First-principles data

| crystal | case | functional | remark | In 1s BE shift (initial state only) vs. mean In BE of the defect-free film [eV] | initial-state ΔBE(In 1s) vs. the same atom without the defect [eV] |
|---|---|---|---|---|---|
| amorphous In-Ga-Zn oxide (In:Ga:Zn = 10:1:1) | In atom (with a share of the trapped electrons; neighbours O at 2.11, 2.15, 2.15 and 2.17 Å; nearest metal In at 2.99 Å; 1.99 Å from the defect) at an O vacancy holding one H (charge -1; as H on metal; the missing O was bonded to 4 In; nearest metals In at 2.0 Å, In at 2.0 Å, In at 2.5 Å, In at 2.5 Å and Zn at 3.4 Å) | DFT (r2SCAN) | not checked against measurements; a learned potential made the glass; it may ionize in a larger cell; metals trap two of the electrons, and in HSE06 such forms are almost never as stable as charge +1; without the cell's charged background, about 0.2 eV higher per unit of positive charge; with the core hole its sign may differ | 0.06 | 0.27 |
| amorphous In-Ga oxide (In:Ga = 2:1) | In atom (bonded to 6 O; 3.02 Å from the defect) at an O vacancy holding two H (charge 0; as two H on metals; the missing O was bonded to 1 In and 2 Ga; nearest metals Ga at 1.9 Å, Ga at 2.0 Å, In at 2.5 Å, In at 3.1 Å and In at 3.3 Å) | DFT (r2SCAN) | not checked against measurements; a learned potential made the glass; with the core hole its sign may differ | 0.18 | 0.29 |
| amorphous In-Ga-Zn oxide (In:Ga:Zn = 3:2:1) | In atom (bonded to 5 O; 3.70 Å from the defect) at an O vacancy holding one H (charge -1; as H on metal; the missing O was bonded to 1 In, 1 Ga and 2 Zn; nearest metals Ga at 1.8 Å, Zn at 1.8 Å, In at 2.4 Å, Zn at 2.4 Å and Ga at 2.6 Å) | DFT (r2SCAN) | not checked against measurements; a learned potential made the glass; it may ionize in a larger cell; metals trap two of the electrons, and in HSE06 such forms are almost never as stable as charge +1; without the cell's charged background, about 0.2 eV higher per unit of positive charge; with the core hole its sign may differ | 0.02 | 0.07 |
| a-In₂O₃ | In atom (bonded to 5 O; 3.22 Å from the defect) at interstitial H (charge -1; as H on metal; nearest metals In at 1.7 Å, In at 3.1 Å, In at 3.1 Å, In at 3.2 Å and In at 3.5 Å) | DFT (r2SCAN) | not checked against measurements; a learned potential made the glass; usually not the lowest form at this charge; includes a lasting rearrangement of the glass; without the cell's charged background, about 0.2 eV higher per unit of positive charge; with the core hole its sign may differ | 0.21 | -0.03 |